DFT results

compound; symmetry; case; method; remark; result
O₆SeSn₃; P1̄; +1.6% isotropic strain within the (001) plane; rev-vdW-DF2; -; "distance from Sn to its farthest first-shell neighbor 2.855 Å; strain perpendicular to the (001) plane -1.853 %"
Ge₄Ni₂PdPt; Pm; +2% isotropic strain within the (001) plane; TPSS; doubtful: the average over energy may be far from the value at the Fermi level itself, and can even change the other way; electronic density of states near the Fermi level (within about 0.2 eV) 0.289 states/eV per atom
SnGeN2; Ima2; -0.75% biaxial strain in the (001) plane; r2SCAN; -; average volume per atom 14 A^3/atom
half-Heusler MnNiSb; F4̄3m; -; PBEsol; -; bulk elastic modulus 128 GPa
TaNb2Ru9; P4/mmm; -; PET-MAD-S 1.6 (machine-learned potential); -; average volume per atom 15 A^3/atom
GeNiRuSi; Pm; -; MACE-MPA-0 (machine-learned potential); -; average volume per atom 14 A^3/atom
Cu₂NiSe₃; P6̄m2; -; HSE06; -; highest spin moment of any atom 1.399 μB
InScN2; P-4m2; +1% biaxial strain in the (001) plane, other dimensions held; PBEsol; -; "lowest Γ-point phonon frequency excluding acoustic modes (imaginary reported as negative) 163.6 cm⁻¹; one-third of the trace of the high-frequency dielectric tensor 6.960"